| Compound | Space group | Case | Functional | Remark | Result |
|---|---|---|---|---|---|
| ZrCoGa | P-62m | dilute Cu solute | r2SCAN | it replaces Co | dissolution energy at saturation -0.14 eV; solute relaxation volume 1.9 Å³ per solute atom |
| antiperovskite Sc$_{3}$InN | - | dilute limit of Si doping | r2SCAN | it replaces In | dissolution energy at saturation 0.42 eV; solute relaxation volume -7.8 Å³ per solute atom |
| EuZrSe$_{3}$ | Pnma | dilute limit of Ca doping | r2SCAN | it replaces Eu | dissolution energy at saturation 0.38 eV; solute relaxation volume -2.0 Å³ per solute atom |
| B27 titanium monosilicide | - | dilute limit of As doping | r2SCAN | it replaces Si | dissolution energy at saturation 0.77 eV; solute relaxation volume 1.9 Å³ per solute atom |
| CaGaN | P4/nmm | dilute limit of Nb doping | r2SCAN | it replaces Ca | dissolution energy at saturation 0.99 eV; solute relaxation volume -14.8 Å³ per solute atom |
| D024 TiPd$_{3}$ | P6$_{3}$/mmc | dilute limit of As doping | r2SCAN | it replaces Ti | dissolution energy at saturation 0.77 eV; solute relaxation volume 1.6 Å³ per solute atom |
| Ti$_{3}$TaN$_{4}$ | Pm$\bar{3}$m | dilute limit of Cu doping | r2SCAN | it replaces Ta | dissolution energy at saturation 1.10 eV; solute relaxation volume -1.2 Å³ per solute atom |
| AlB2-type tantalum diboride | - | dilute limit of Rh doping | r2SCAN | it replaces B | dissolution energy at saturation 1.14 eV; solute relaxation volume 13.9 Å³ per solute atom; E$_{bind}$ of the solute with its most strongly bound neighboring vacancy -0.20 eV |
| titanium mononitride (TiN) | - | dilute limit of Cu doping | r2SCAN | it replaces Ti | dissolution energy at saturation 1.72 eV; solute relaxation volume 0.4 Å³ per solute atom |
| Ta$_{3}$AlC$_{2}$ | P6$_{3}$/mmc | dilute limit of Se doping | r2SCAN | it replaces Al | dissolution energy at saturation 3.21 eV; solute relaxation volume 0.6 Å³ per solute atom |
| full-Heusler Co$_{2}$MnGa | - | dilute limit of Sn doping | r2SCAN | it replaces Ga | dissolution energy at saturation 0.26 eV; solute relaxation volume 7.4 Å³ per solute atom |
| SrMnBi2 | I4/mmm | dilute Cu solute | r2SCAN+rVV10 | it replaces Mn | dissolution energy at saturation 0.40 eV; solute relaxation volume -7.8 Å³ per solute atom |
| delta-AuSn | P6$_{3}$/mmc | dilute limit of Ta doping | r2SCAN | it replaces Au | dissolution energy at saturation 1.32 eV; solute relaxation volume -0.8 Å³ per solute atom |
| CeZn$_{3}$ | Pnma | dilute limit of As doping | r2SCAN | it replaces Zn | dissolution energy at saturation 1.16 eV; solute relaxation volume 6.2 Å³ per solute atom |
| α-Zr$_{5}$Si$_{4}$ | - | dilute limit of V doping | r2SCAN | it replaces Zr | dissolution energy at saturation 0.41 eV; solute relaxation volume -10.2 Å³ per solute atom |
| Cu$_{3}$Sn | P6$_{3}$/mmc | dilute limit of Sc doping | r2SCAN | it replaces Sn | dissolution energy at saturation 1.25 eV; solute relaxation volume 0.4 Å³ per solute atom |
| Cu$_{3}$SbSe$_{4}$ | I$\bar{4}$2m | dilute limit of Mn doping | r2SCAN | it replaces Sb | dissolution energy at saturation 0.13 eV; solute relaxation volume -14.1 Å³ per solute atom; magnetic moment of the solute atom 4.0 Bohr magnetons |
| Al$_{3}$TiN$_{4}$ | Pm$\bar{3}$m | dilute boron incorporated on the nitrogen sublattice (BN) | r2SCAN | - | dissolution energy at saturation 1.59 eV; solute relaxation volume 5.3 Å³ per solute atom |
| Ti2GeSi3 | C2221 | dilute Ga solute | r2SCAN | it replaces Ge | dissolution energy at saturation 0.11 eV; solute relaxation volume 0.9 Å³ per solute atom |
| Ti4ON3 | Pm-3m | dilute Cu solute | r2SCAN | it replaces Ti | dissolution energy at saturation 2.65 eV; solute relaxation volume 0.3 Å³ per solute atom |
| skutterudite LaRu$_{4}$Sb$_{12}$ | - | dilute limit of Al doping | r2SCAN | it replaces Ru | dissolution energy at saturation 0.81 eV; solute relaxation volume 12.8 Å³ per solute atom |
| eta-manganese(II) nitride | - | dilute limit of Al doping | r2SCAN | it replaces Mn | dissolution energy at saturation 1.23 eV; solute relaxation volume -1.4 Å³ per solute atom |
| La$_{4}$Rh$_{3}$ | I$\bar{4}$3d | dilute limit of Si doping | r2SCAN | it replaces Rh | dissolution energy at saturation 0.46 eV; solute relaxation volume 6.7 Å³ per solute atom |
| L12 CoPt$_{3}$ | - | dilute limit of Si doping | r2SCAN | it replaces Co | dissolution energy at saturation 1.25 eV; solute relaxation volume 0.5 Å³ per solute atom |